formula & functional & remark & Allen-Feldman thermal conductivity (600 K) [W/(m K)] \\
\hline
a-Ge–Si–Sb–Te (28 at.% Ge, 6 at.% Si, 7 at.% Sb and 59 at.% Te) & r2SCAN+rVV10 & a learned potential made the glass; this method failed its lab check; its conductivities tend to be low & 0.143 \\